r2SCAN+rVV10 predicts that H-terminated Ge(100)-(2×1), one H per dimer atom, with 0.8 HCl per nm² adsorbed (A = 1.28 nm² per surface cell) (remark: a rebuilt layer, which a real surface needn't reach; this method missed its lab check on level shifts) has a shift of the vacuum level from the unmodified surface (against the potential deep in the slab) of 0.30 eV.
HSE06 on r2SCAN geometries predicts that an H atom (of a hydroxyl; nearest O at 1.000 and 1.59 Å; its O has Zn at 1.97 Å (which has 5 O), Zn at 2.00 Å (4 O), Zn at 2.02 Å (4 O)) at interstitial H (charge -1; as a hydroxyl; nearest metals Zn at 2.2 Å, Zn at 2.4 Å, Zn at 2.5 Å, Zn at 2.5 Å and Zn at 2.6 Å) in a-InZnO (In:Zn = 1:3) (remark: such values missed their lab check, which had only other elements; a learned potential made the glass; it may ionize in a larger cell; metals trap two of the electrons, and in HSE06 such forms are almost never as stable as charge +1) has a quadrupole coupling C_Q of ²H of 0.184 MHz and a field-gradient asymmetry η of 0.06.
r²SCAN gives C_O–La_Hf in HZO (space group Pc) (ordered phase of the alloy, minimum-energy defect configuration at each q) (remark: not checked against measurements) a relaxation volume (charge +1, Fermi level at the valence band top) of 16.9 Å³, a relaxation volume (charge +1, Fermi level at the conduction band bottom) of 19.0 Å³, a slope of the formation energy with tensile biaxial strain in the (001) plane (charge +1, Fermi level at the valence band top) of -418 meV/% and a slope of the formation energy with tensile strain under uniaxial stress along [100] (charge +1, Fermi level at the valence band top) of -249 meV/%.
rev-vdW-DF2 predicts that H2 adsorbed on Ru(0001) precovered with 11.8 F per nm² (1.02 nm² cell) (remark: this method missed its lab check on clean surfaces; it may split as it lands; it binds differently on the clean surface) has a change in adsorption energy from the clean surface (positive if weaker) of 0.47 eV.
DD-PBE0 on HSE06 geometries gives In_Hf–N_O in monoclinic hafnium oxide (space group P21/c) (charge -1, spin 1/2, on the O site with 3 Hf at a mean 2.08 Å, about C1 symmetry, nucleus: O with 4 Hf at 2.14 to 2.26 Å, 2.99 Å from the atom with the most spin) (remark: this charge is never the stable one; the sign means little, as η is near 1) a quadrupole coupling eQVzz/h of ¹⁷O of -0.70 MHz.
r²SCAN gives a Ga atom (bonded to 4 O; 3.89 Å from the defect) at interstitial H (charge +1; as a hydroxyl; nearest metals Ga at 2.3 Å, Zn at 2.3 Å, Ga at 2.6 Å, Ga at 2.7 Å and Ga at 2.8 Å) in amorphous Ga-Zn oxide (Ga:Zn = 5:1) (remark: such values missed their lab check; a learned potential made the glass; includes a lasting rearrangement of the glass) a quadrupole coupling C_Q of ⁷¹Ga of 15.8 MHz and a field-gradient asymmetry η of 0.74.
harmonic transition-state theory on RPBE//rev-vdW-DF2 gives the reaction NiCp(NO)* → Ni(cyclo[CCHCHCHCH])(NO)* + H* on Ni-terminated δ-Ni2Si(100) (axes b < a < c) precovered with 4.8 I per nm² (lateral cell area: 1.05 nm²) (remark: may be too fast, as any rise to the separated fragments isn't counted; the reactant is unbound in this method, so this means little) a log10 of the forward rate constant in s⁻¹ (200 °C) of 2.4, a log10 of the forward rate constant in s⁻¹ (300 °C) of 4.3 and a log10 of the forward rate constant in s⁻¹ (400 °C) of 5.6.
RPBE ΔSCF on r2SCAN+rVV10 geometries predicts that a C atom (bonded to H and 2 C, and to 3 W of the surface) of intact adsorbed ZrCp(NMe2)3 on adsorbate-free W (110) facet (adsorbate coverage of 0.88 per nm²) (remark: its lab check passed, but had no case like this; partly dissociated, with a bond stretched by over 18%) has a core-level C 1s binding energy (from the Fermi level, calibrated to one measured line) of 284.71 eV.
r2SCAN+rVV10 gives a Cl atom (in Cl3Zr; bonded to Zr; accepting an H bond from O) of the adsorbed product of the step O-H* + ZrCl4 → O-ZrCl3* + HCl on hydroxylated (010) face of beta-Ga2O3 bearing 5.8 terminal and 5.8 bridging OH groups per square nanometer (adsorbate coverage of 0.73 per nm²) (remark: the product may have lower forms) a bond length Cl-Zr of 2.53 Å, a hydrogen-bond length from H to its acceptor (accepted from O) of 2.22 Å and a height above the adsorbate-free surface's top heavy atom of 0.3 Å.
rev-vdW-DF2 gives the reaction Si2H6* → SiH3SiH2* + H* on Si-terminated NbSi2(10-12) precovered with 7.8 CH3O per nm² (1.53 nm² cell) (remark: this method missed its lab check on clean surfaces' barriers; the surface itself rearranges; an adsorbed state may be short-lived; it may split as it lands; the barrier may be far too high, as the top wasn't joined to the reactant; no saddle, as the path falls straight to the products) an energy of the proposed path's top above the adsorbed reactant of 1.14 eV.
HISS predicts that Re on Al's site in wurtzite AlN (space group P63mc) (net spin 1 μB at charge -1 and 0 μB at charge -2, in a metastable form at charge -1) (remark: a lower electronic state was found; this method missed its lab check) has a transition level above valence band (-1/-2) of 5.23 eV and a transition level below conduction band (-1/-2) of 1.39 eV.
PBEsol on r2SCAN geometries predicts that interstitial Li in Ta2AlC (space group P63/mmc) (remark: not checked against measurements) has a solution energy (against bulk Li) of 1.54 eV.
r2SCAN ΔSCF on r2SCAN+rVV10 geometries predicts that a C atom (bonded to 3 H and C; one of 2 alike) of intact adsorbed acetylacetone (enol) on adsorbate-free Ta (110) facet (adsorbate coverage of 0.81 per nm²) (remark: its lab check passed, but had no case like this) has a core-level C 1s binding energy (from the Fermi level, calibrated to one measured line) of 284.97 eV.
r2SCAN-D4//ωB97X-D3(BJ) gives the gas-phase ion-pair formation e⁻ + MnCp(CO)2(NH3) → Mn(CO)2(NH3)⁺ + Cp⁻ + e⁻ (remark: not checked against measurements) a thermochemical threshold energy at 0 K of 8.44 eV.
ωB97M-V/SMD//B3LYP-D4 with no outer waters gives [Ce(HO2)(O2)(H2O)5]+ in aqueous media (roughly capped square antiprismatic, singlet, ligand bound by 3 O and 1 OH, protonated at coordinated O; ligand, in any protonation state: peroxide) a lowest Wiberg bond order from Ce to the ligand's O of 0.79, a highest Wiberg bond order from Ce to the ligand's O of 0.97, a Wiberg bond order from Ce to the ligand's OH of 0.29, a lowest Wiberg bond order from Ce to water of 0.30 and a highest Wiberg bond order from Ce to water of 0.33.
HSE06 on r2SCAN geometries gives a Ga atom (bonded to 4 O; 3.54 Å from the defect) at an O vacancy (charge +2; the missing O was bonded to 1 In, 1 Ga and 2 Zn; nearest metals Ga at 2.0 Å, Zn at 2.1 Å, Zn at 2.5 Å, In at 2.7 Å and Ga at 3.5 Å) in amorphous In-Ga-Zn-O (In:Ga:Zn = 1:3:2) (remark: such values missed their lab check; a learned potential made the glass; includes a lasting rearrangement of the glass) a quadrupole coupling C_Q of ⁷¹Ga of -17.1 MHz.
PBEsol on HSE06 geometries gives S_P–V_Ga in cubic gallium phosphide (charge state -1, total spin 1/2, point group approx. Cs) a net spin on all the Ga atoms of 0.13 electrons, a net spin on all the P atoms of 0.86 electrons and a net spin on all the S atoms of 0.01 electrons.
RPBE-D3//r2SCAN+rVV10 predicts that aniline adsorbed on fluorinated MgO(111), with 13.1 bridging F per nm² (coverage 1.09 per nm², intact) (remark: not checked against measurements) has an adsorption energy (negative if bound) of -0.55 eV.
HSE06 ΔSCF on r2SCAN+rVV10 geometries gives a C atom (in C5H4F3O2, which has no bond to the surface; bonded to 3 H and C) of reacted trifluoroacetylacetone (enol) (split into C5H4F3O2 (with no bond to the surface) and H (on N)) on β-Si3N4(0001) surface with 6.0 NH2 and 6.0 NH groups per nm² (adsorbate coverage of 0.67 per nm²) (remark: its lab check passed, but had no case like this; other products may be lower) a core-level C 1s binding energy (from the vacuum level of the adsorbate-free surface, calibrated to one measured line) of 289.14 eV.
PBE0-D3(BJ) predicts that the gas-phase reaction Mn(iPr-amd)2 + HF → MnF(iPr-amd) + HiPr-amd (iPr-amd: N,N'-diisopropylacetamidinato) (remark: not checked against measurements) has a reaction entropy at 298 K and 1 bar of 53 J/(mol K).
HSE06 on r2SCAN geometries gives a Zn atom (bonded to 4 O; 3.47 Å from the defect) at interstitial H (charge -1; as H on metal; nearest metals In at 1.8 Å, In at 1.9 Å, Zn at 2.7 Å, Zn at 3.0 Å and In at 3.2 Å) in amorphous In-Ga-Zn oxide (In:Ga:Zn = 2:1:1) (remark: such values missed their lab check; a learned potential made the glass; usually not the lowest form at this charge) a quadrupole coupling C_Q of ⁶⁷Zn of 29.9 MHz.
HSE predicts that F_C–Ga_Si in 4H-silicon carbide (4H polytype, charge +1, spin 1/2, on the hexagonal site of Si and the quasi-cubic site of C, about C1 symmetry, nucleus: C with 4 Si at 1.88 to 1.89 Å, 4.59 Å from the atom with the most spin) (remark: this charge is never the stable one) has a principal ¹³C hyperfine value (smallest in size) of 14.6 MHz, a principal ¹³C hyperfine value (middle in size) of 14.6 MHz, a principal ¹³C hyperfine value (largest in size) of 18.5 MHz and a core-polarization part of the isotropic ¹³C hyperfine coupling of -1.03 MHz.
LDA on r2SCAN+rVV10 geometries predicts that a free-standing (100) slab of antipolar orthorhombic (Pbca) ZrO2 with 6 cation layers (orientation given for a 10.1 × 5.3 × 5.1 Å bulk cell, top and bottom each with 1 × (O exchanged for 2 Cl) per 27 Å²) (remark: not checked against measurements; the bare film is only metastable) has an energy change from the bare film (per O replaced by 2 Cl, taking up HCl and giving off H2O, negative if favorable) of -1.761 eV.
LAK ΔSCF on r2SCAN geometries predicts that an O atom (neighbours Zn at 1.97 Å (which has 3 O), Ga at 1.97 Å (5 O), Zn at 2.03 Å (4 O), In at 2.19 Å (6 O); 2.66 Å from the defect) at an O vacancy with one H 3.4 Å away (charge -1; as H on metal; the missing O was bonded to 1 Ga and 2 Zn; the metals nearest to the vacant site are Zn at 1.6 Å, Zn at 1.7 Å, Zn at 2.1 Å, Zn at 2.2 Å and Zn at 3.3 Å) in amorphous In-Ga-Zn-O (In:Ga:Zn = 1:1:4) (remark: not checked against measurements; a learned potential made the glass; it may ionize in a larger cell; metals trap two of the electrons, and in HSE06 such forms are almost never as stable as charge +1; includes a lasting rearrangement of the glass; without the cell's charged background, about 0.2 eV higher per unit of positive charge) has a core-level O 1s binding-energy shift (relative to its element's mean in the defect-free film) of -0.23 eV.
ωB97M-V//ωB97X-D3(BJ) gives gaseous Co(iPr-amd)2⁺ (triplet, cation of: bis(N,N'-diisopropylacetamidinato)cobalt) an electronic energy of the quintet relative to the triplet of 0.18 eV.
HSE06+D3(BJ) predicts that a W vacancy near the interface of amorphous Al2O3 on monolayer WSe2 (depth 3.2 Å in the WSe2 monolayer from interface 2, 6 Se neighbours) (remark: one site in one model; one charge is only metastable; this method missed its lab check) has a transition level above valence band of monolayer WSe2 (+1/0) of -0.12 eV, a transition level below conduction band of monolayer WSe2 (+1/0) of 1.87 eV, a transition level above valence band of amorphous Al2O3 (+1/0) of 2.07 eV and a transition level below conduction band of amorphous Al2O3 (+1/0) of 3.37 eV.
RPBE on r2SCAN geometries predicts that Ge_N in trigonal divanadium nitride (space group P-31m) (most stable of the symmetry-inequivalent sites, chemical-potential limits from the pure elements or the onset of spontaneous vacancies, other compounds neglected) (remark: not checked against measurements) has a solution energy (V-rich, Ge from bulk Ge) of 3.14 eV and a solution energy (N-rich, Ge from bulk Ge) of 5.69 eV.
r²SCAN gives substitutional Si on a Ni site at the metastable NiAl(110)/N-terminated wurtzite AlN(000-1) coincidence interface (one solute per 0.93 nm² of interface, lattice-matched at 8:11 surface cells with a 12.4° twist, mismatch strain of 3.7% and -2.7% taken up by AlN) (remark: not checked against measurements; an idealized interface, with no sites tried inside the AlN; the clean interface may be only metastable; the conductor would break within itself first; the fracture surfaces are metastable) a free-surface segregation energy from a substitutional site in bulk NiAl (negative if bound) (solute on the NiAl fracture surface) of -3.39 eV.
LDA predicts that wz-ZnO:Na,B with 25% Na and 25% B as percentages of all cation sites (fully relaxed Zn24Na12B12O48 supercell, one special quasi-random structure) (remark: not checked against measurements) has a longitudinal sound speed along c at open circuit of 5.43 km/s.
LAK on r2SCAN geometries predicts that a Zn atom (bonded to 4 O and 1 H; to 4 O without the defect; 1.72 Å from the defect) at interstitial H (charge -1; as H on metal; nearest metals Zn at 1.6 Å, Zn at 1.7 Å, In at 3.1 Å, In at 3.4 Å and Zn at 3.4 Å) in amorphous In-Ga-Zn-O (In:Ga:Zn = 5:1:6) (remark: such values missed their lab check; a learned potential made the glass; usually not the lowest form at this charge; includes a lasting rearrangement of the glass) has a quadrupole coupling C_Q of ⁶⁷Zn of -13.4 MHz.
r2SCAN molecular dynamics predicts that the recoil ejection of TiCl4 from the surface of initially bare TiN(100), with N replaced by 3 Cl at 2.8 per nm² (whole TiCl4 group kicked away from the surface along its normal, ligands shared with neighbours included, 1 Ti-N and 4 Cl-Ti surface bonds, Ti 0.48 Å below the topmost atom, 0.71 nm² slab cell at 0 K) (remark: not checked against measurements; the threshold for a recoil of one of its atoms alone could be quite different) has a threshold recoil energy of 8.24 eV and a ratio of the threshold recoil energy to the frozen-atom removal energy of 1.11.
RPBE on r2SCAN geometries predicts that Hf_Ru in a-Ru50Ta50 (site-averaged) (remark: the same calculation in r2SCAN missed its lab check; a learned potential made the glass; only 1 site gave a value; sites were chosen for an easy hop of the host's atom) has an activation energy of the vacancy hop relative to Ru's own (barrier difference less binding) of -0.82 eV.